{"compound": "O at the Σ5 (210)[001] symmetric tilt grain boundary in fcc Au", "system": "one solute atom per 0.76 nm²", "method": "DFT-r2SCAN", "remark": "not checked against measurements", "energy change on moving the solute from an interstitial site in bulk Au to its most stable site on either fracture surface [eV]": -1.34}